1. Ta on Mo's site beside O on S's site in free-standing monolayer 2H-MoS2: r2SCAN+rVV10 (remark: not checked against measurements) binding energy (positive if they attract) (between neutral defects) 0.37 eV
2. complex of N_Te and an adjacent in-plane V_Te in a free-standing 2H-phase MoTe₂ monolayer: rev-vdW-DF2 (remark: not checked against measurements) binding energy (positive if they attract) (between neutral defects) 0.11 eV
3. Al₂Y (space group No. 227), Al on Y's site paired with one Y vacancy: r2SCAN meta-GGA (remark: not checked against measurements) binding energy (positive if they attract) (Y vacancy and Al on Y's site) -0.08 eV
4. Al₃Sc (space group No. 221), Al-Sc divacancy: r2SCAN meta-GGA (remark: not checked against measurements) binding energy (positive if they attract) (Al vacancy and Sc vacancy) -0.01 eV
5. free-standing 2H-WSe₂ monolayer containing O_Se next to V_Se in the opposite Se sublayer: r2SCAN+rVV10 (remark: not checked against measurements) binding energy (positive if they attract) (between neutral defects) 0.18 eV
6. Al₂Lu (space group No. 227), Al-Lu divacancy: RPBE (remark: not checked against measurements) binding energy (positive if they attract) (Al vacancy and Lu vacancy) 0.20 eV
7. C replacing B next to a vacant N site in a free-standing h-BN monolayer: HSE06 hybrid DFT (remark: not checked against measurements) binding energy (positive if they attract) (between neutral defects) 2.14 eV
8. V_Se + V_Se (adjacent, same plane) in freestanding 1L GaSe: r2SCAN+rVV10 (remark: not checked against measurements) binding energy (positive if they attract) (between neutral defects) 0.20 eV
9. vacancy of Se beside a vacancy of Se across the layer in free-standing monolayer 2H-MoSe2: HSE06 hybrid DFT (remark: not checked against measurements) binding energy (positive if they attract) (between neutral defects) 0.34 eV
10. OsAl (space group No. 221), Os-Al divacancy: DFT (PBEsol) (remark: not checked against measurements; its lowest form is 2 × Os vacancy plus Os on Al's site) binding energy (positive if they attract) (2 × Os vacancy and Os on Al's site) 0.87 eV
11. Cu₃Al (space group No. 59), Cu on Al's site paired with one Al vacancy, with b the longer of the a and b axes: DFT (PBEsol) (remark: not checked against measurements; its lowest form is Cu vacancy plus 2 × Cu on Al's site) binding energy (positive if they attract) (Cu vacancy and 2 × Cu on Al's site) 0.07 eV
12. Al5W (space group P6322), Al-W divacancy: r2SCAN meta-GGA (remark: not checked against measurements; uses lower magnetic states in which it wasn't relaxed) binding energy (positive if they attract) (Al vacancy and W vacancy) 0.38 eV
13. (Mo_WV_S) pair in suspended monolayer 2H-WS₂: rev-vdW-DF2 (remark: not checked against measurements) binding energy (positive if they attract) (between neutral defects) 0.00 eV
14. LiAl (space group Fd-3m), Li-Al divacancy: RPBE (remark: not checked against measurements; its lowest form is 2 × Li vacancy plus Li on Al's site) binding energy (positive if they attract) (2 × Li vacancy and Li on Al's site) -0.21 eV
15. Al₂La (space group No. 227), Al on La's site paired with one La vacancy: r2SCAN meta-GGA (remark: not checked against measurements) binding energy (positive if they attract) (La vacancy and Al on La's site) 0.00 eV
16. Ir on Pt's site beside a vacancy of S in free-standing monolayer 1T-PtS2: rev-vdW-DF2 (remark: not checked against measurements) binding energy (positive if they attract) (between neutral defects) 0.18 eV
17. Mo₃Al (space group No. 223), Al on Mo's site paired with one Mo vacancy: DFT (PBEsol) (remark: not checked against measurements) binding energy (positive if they attract) (Mo vacancy and Al on Mo's site) 0.74 eV
18. a vacancy of Se beside a vacancy of Se across the layer in free-standing monolayer SnSe (puckered): rev-vdW-DF2 (remark: depends on the cell's size; not checked against measurements) binding energy (positive if they attract) (between neutral defects) 0.15 eV
19. YSi (space group No. 63), Y-Si divacancy: r2SCAN meta-GGA (remark: not checked against measurements; uses lower magnetic states in which it wasn't relaxed) binding energy (positive if they attract) (Si vacancy and Y vacancy) 0.71 eV
20. TiSi (space group No. 62), Ti-Si divacancy: DFT (PBEsol) (remark: not checked against measurements) binding energy (positive if they attract) (Si vacancy and Ti vacancy) 0.78 eV
21. V_Se+V_Se pair on neighbouring sites spanning the layer of free-standing 1T-ZrSe₂ monolayer: rev-vdW-DF2 (remark: depends on the cell's size; the same atoms are lower as another defect; its spin or shape changed in this method; not checked against measurements) binding energy (positive if they attract) (between neutral defects) -0.71 eV
22. PtAl (space group P213), Pt on Al's site paired with one Al vacancy: RPBE (remark: not checked against measurements) binding energy (positive if they attract) (Al vacancy and Pt on Al's site) 0.27 eV
23. Ru₂Al₃ (space group No. 139), Ru on Al's site paired with one Al vacancy: DFT (PBEsol) (remark: not checked against measurements; its lowest form is Ru vacancy plus 2 × Ru on Al's site; uses lower magnetic states in which it wasn't relaxed) binding energy (positive if they attract) (Ru vacancy and 2 × Ru on Al's site) 2.39 eV
24. Al₃Ni (space group No. 62), Al on Ni's site paired with one Ni vacancy: RPBE (remark: not checked against measurements) binding energy (positive if they attract) (Ni vacancy and Al on Ni's site) 0.08 eV